DFT results

N substituting for O (4-fold site) in BaCaRu2O8 (P-1) (1 in 24) was studied in DFT-HSE06, where its substitution energy equals 3.0 eV.
A substitutional gallium impurity at the zinc site (Ga_{Zn}) in AsCuZn (F-43m) (1 in 8) was studied in SevenNet-l3i5 (machine-learned potential), where its substitution energy equals 0.0 eV.
Within DFT-r2SCAN, a substitutional iron impurity at the ruthenium site (Fe_{Ru}) in 4H-barium ruthenate (P63/mmc) (1 in 8) (remark: doubtful: the cells may be in different spin or electronic states, so their differences needn't come from the stated change) is found to have a substitution energy of -2.4 eV.
A substitutional bismuth impurity at the arsenic site (Bi_{As}) in AsS2Sb2 (C2/m) (1 in 6) was studied in rVV10, where its substitution energy equals 0.3 eV.